Simulation summary

TASK run on complex of one oxygen vacancy and one added nitrogen atom near the boundary between an amorphous Al₂O₃ film and bixbyite-phase In₂O₃(001), 2.4 Å away from interface 1, within the bixbyite In₂O₃ (remark: one site in one model; a metastable level in HSE06; includes a wider rearrangement of the stack; the same calculation in HSE06 missed its lab check) finished: position of the +2/+1 defect level above the bixbyite In₂O₃ valence band maximum = 0.92 eV